First-principles data

r2SCAN+SOC gives a neutral Te(S) center (site 1 of 2) in a sheet of In4 S2 Se3 Te1 (simulation box of 20 atoms) a calculated largest energy gap near the Fermi level of 0.559 eV and a calculated highest occupied to lowest unoccupied eigenvalue gap of 0.559 eV.
HSE12 gives orthorhombic tungsten vanadium rhenium sulfide W2VReS8 in No. 25 a calculated largest energy gap near the Fermi level of 1.124 eV and a calculated highest occupied to lowest unoccupied eigenvalue gap of 1.124 eV.
HSE predicts that LaZnF5 in C2/c has a calculated largest energy gap near the Fermi level of 7.499 eV and a calculated highest occupied to lowest unoccupied eigenvalue gap of 7.499 eV.
PBEsol+D3(BJ) gives a neutral In(Ga) center (site 1 of 3) in monoclinic As1 Ga3 In2 P4 in No. 8 (simulation box of 30 atoms) a calculated largest energy gap near the Fermi level of 0.317 eV and a calculated highest occupied to lowest unoccupied eigenvalue gap of 0.317 eV.
r²SCAN predicts that monoclinic bis(hydrazine)manganese(II) chloride in No. 12 has a calculated largest energy gap near the Fermi level of 2.947 eV and a calculated highest occupied to lowest unoccupied eigenvalue gap of 2.947 eV.
mTASK predicts that Al substituting for Sn in SnGe2Si2 in P-1 (1 in 6) has a calculated largest energy gap near the Fermi level of 0.783 eV and a calculated highest occupied to lowest unoccupied eigenvalue gap of 0.000 eV.
HISS predicts that Rh substituting for Ca in CaAl2O4 in P21/m (1 in 4) has a calculated largest energy gap near the Fermi level of 4.763 eV, a calculated highest occupied to lowest unoccupied eigenvalue gap of 4.763 eV, a net μ_spin per cell of 3 μ_B and a largest local spin magnetic moment μ_spin of 2.437 μ_B.
Measurements on undoped GeSe2 (amorphous) find an optical gap of 2.2 eV (optical absorption). HSE predicts that an I(Se) center in tetragonal germanium diselenide in No. 122 (substituted fraction x = 1/32) has a calculated largest energy gap near the Fermi level of 1.417 eV, a calculated highest occupied to lowest unoccupied eigenvalue gap of 0.707 eV, a net μ_spin per cell of 1 μ_B and a largest local spin magnetic moment μ_spin of 0.116 μ_B.
HSE gives monoclinic Pb8 S5 Se1 Te2 in No. 10 a calculated largest energy gap near the Fermi level of 0.637 eV and a calculated highest occupied to lowest unoccupied eigenvalue gap of 0.637 eV.
HSE gives a Ga(Zn) center (site 2 of 2) in triclinic cadmium mercury zinc selenide CdHgZn2Se4 in No. 1 (substituted fraction x = 1/8) a calculated largest energy gap near the Fermi level of 0.945 eV and a calculated highest occupied to lowest unoccupied eigenvalue gap of 0.000 eV.
HSE gives an Ir(Ag) center in orthorhombic Ag1 Cu2 P1 S4 in No. 31 (substituted fraction x = 1/4) a calculated largest energy gap near the Fermi level of 1.183 eV, a calculated highest occupied to lowest unoccupied eigenvalue gap of 1.183 eV, a net μ_spin per cell of 2 μ_B and a largest local spin magnetic moment μ_spin of 0.982 μ_B.
r²SCAN gives a neutral V(Se) center (next to 6 Pb) in monoclinic Pb3 S3 Se2 Sn2 in No. 8 (simulation box of 30 atoms) a calculated largest energy gap near the Fermi level of 0.389 eV and a calculated highest occupied to lowest unoccupied eigenvalue gap of 0.389 eV.
As measured, undoped GeO2 (rutile, P42/mnm) has a band gap of 4.68 eV. LDA gives a Li(Ge) center in tetragonal germania (substituted fraction x = 1/8) (remark: doubtful: the moment doesn't fit the electron count, so bands are partly filled on this k-mesh) a calculated largest energy gap near the Fermi level of 1.901 eV and a calculated highest occupied to lowest unoccupied eigenvalue gap of 0.000 eV.
r2SCAN+D3(BJ) gives a neutral V(S) center in monoclinic At1 Bi1 S1 in No. 11 (simulation box of 24 atoms) a calculated largest energy gap near the Fermi level of 1.127 eV and a calculated highest occupied to lowest unoccupied eigenvalue gap of 1.127 eV.
HSE gives triclinic Al4 As5 In3 P2 in No. 1 a calculated largest energy gap near the Fermi level of 1.934 eV and a calculated highest occupied to lowest unoccupied eigenvalue gap of 1.934 eV.
GW (G₀W₀@HSE06) predicts that a neutral N vacancy (site 2 of 6) in ScGa2Al3N6 in P3m1 (36-atom cell) has a calculated largest energy gap near the Fermi level of 1.622 eV and a calculated highest occupied to lowest unoccupied eigenvalue gap of 1.426 eV.
Experimentally, undoped ZnSnO3 (R3c) has a band gap of 3.4 eV. GW (G₀W₀@HSE06) gives a Ge(Sn) center in LN-type zinc metastannate (substituted fraction x = 1/8) a calculated largest energy gap near the Fermi level of 3.622 eV and a calculated highest occupied to lowest unoccupied eigenvalue gap of 3.622 eV.
HSE predicts that Nb substituting for V in MgCuVO4 in Cmcm (1 in 6) has a calculated largest energy gap near the Fermi level of 2.891 eV and a calculated highest occupied to lowest unoccupied eigenvalue gap of 2.891 eV.
HSE predicts that O substituting for N (site 4 of 4) in InGa3Al2N6 in Pmm2 (8.33% O) has a calculated largest energy gap near the Fermi level of 1.881 eV and a calculated highest occupied to lowest unoccupied eigenvalue gap of 0.000 eV.
HSE gives Rh substituting for Ge in Ge2N2O in Cm (1 in 12) a calculated largest energy gap near the Fermi level of 2.167 eV, a calculated highest occupied to lowest unoccupied eigenvalue gap of 2.167 eV, a net μ_spin per cell of 1 μ_B and a largest local spin magnetic moment μ_spin of 0.509 μ_B.
evGW@r2SCAN predicts that a neutral V(In) center (site 2 of 2) in rhombohedral Ge1 In2 Mg1 O6 in No. 146 (simulation box of 40 atoms) has a calculated largest energy gap near the Fermi level of 1.947 eV.
r²SCAN gives a C(P) center (site 3 of 6) in triclinic Al2 In5 N1 P6 in No. 1 (substituted fraction x = 1/12) a calculated largest energy gap near the Fermi level of 0.567 eV and a calculated highest occupied to lowest unoccupied eigenvalue gap of 0.000 eV.
HSE12s gives a neutral Sn(Ti) center (next to 4 S and 2 Se) in a sheet of S3 Se1 Sn1 Ti1 (simulation box of 36 atoms) a calculated largest energy gap near the Fermi level of 1.263 eV and a calculated highest occupied to lowest unoccupied eigenvalue gap of 1.263 eV.
DSH predicts that a neutral H(i) center in trigonal rubidium potassium rhodium chloride Rb2KRhCl6 in No. 164 (simulation box of 30 atoms) has a calculated largest energy gap near the Fermi level of 5.349 eV, a calculated highest occupied to lowest unoccupied eigenvalue gap of 5.349 eV, a net μ_spin per cell of 1 μ_B and a largest local spin magnetic moment μ_spin of 0.832 μ_B.
HSE predicts that Cs2ZnS2 in Ibam has a calculated largest energy gap near the Fermi level of 3.666 eV and a calculated highest occupied to lowest unoccupied eigenvalue gap of 3.666 eV.
mBJ gives Si substituting for Al (site 2 of 2) in Ga2AlSb3 in Cm (25% Si) a calculated largest energy gap near the Fermi level of 0.663 eV and a calculated highest occupied to lowest unoccupied eigenvalue gap of 0.000 eV.
LDA predicts that a Ge(Mo) center in 2H-molybdenum disulphide (substituted fraction x = 1/8) has a calculated largest energy gap near the Fermi level of 0.525 eV and a calculated highest occupied to lowest unoccupied eigenvalue gap of 0.000 eV.
HSE gives a neutral O(i) center in trigonal Ge1 O6 Si1 Sn1 in No. 149 (simulation box of 27 atoms) a calculated largest energy gap near the Fermi level of 3.590 eV and a calculated highest occupied to lowest unoccupied eigenvalue gap of 3.590 eV.
r²SCAN predicts that a P(S) center (next to 3 Ba, 1 Ca and 2 Sr) in monoclinic barium strontium calcium sulfide Ba2SrCaS4 in No. 10 (substituted fraction x = 1/16) has a calculated largest energy gap near the Fermi level of 1.265 eV and a calculated highest occupied to lowest unoccupied eigenvalue gap of 0.603 eV.
r2SCAN+D3(BJ)-ATM predicts that a Te(Br) center in monoclinic Ba2 Br2 C1 N2 in No. 12 (substituted fraction x = 1/8) has a calculated largest energy gap near the Fermi level of 3.194 eV and a calculated highest occupied to lowest unoccupied eigenvalue gap of 0.694 eV.
LDA gives a neutral Sb(P) center in rhombohedral Al4 As1 P1 Sb2 in No. 160 (simulation box of 32 atoms) a calculated largest energy gap near the Fermi level of 0.336 eV and a calculated highest occupied to lowest unoccupied eigenvalue gap of 0.336 eV.
r²SCAN predicts that Mg substituting for Cu in CaLaCuSe2Te in Cmcm (1 in 6) has a calculated largest energy gap near the Fermi level of 1.210 eV and a calculated highest occupied to lowest unoccupied eigenvalue gap of 0.000 eV.